Simulation summary

We ran HSE06+D3(BJ) on an O vacancy in the near-interface region of amorphous HfO<sub>2</sub> on a single MoS<sub>2</sub> layer (4.2 Å into the amorphous HfO2 from interface 1, at a site bonded to 3 Hf) (remark: one site in one model; one charge is only metastable; this method missed its lab check; includes rebonding) and found that its vertical level above valence band of monolayer MoS2 (charge 0 to +1) is 1.77 eV, its Franck-Condon shift in the final state of the 0 → +1 charge transition is 0.95 eV and its configuration-coordinate difference ΔQ between the +1 and 0 charge states is 4.4 amu^½ Å.